Simulation summary

- Pd3Ag2 [P4/mmm], biaxial ε∥ = -1%, (001) plane: MVS density of states within about 0.2 eV of the Fermi energy 0.752 states/eV per atom
- LiHfIrSi [F-43m]: MACE-MPA-0 (machine-learned potential) Voigt–Reuss–Hill shear modulus 81.19 GPa, Young's modulus (Voigt–Reuss–Hill average) 215.6 GPa, elastic modulus C11 272.3 GPa, elastic modulus C12 176.3 GPa, elastic modulus C44 115.5 GPa, Poisson's ratio from the Hill-averaged bulk and shear moduli 0.328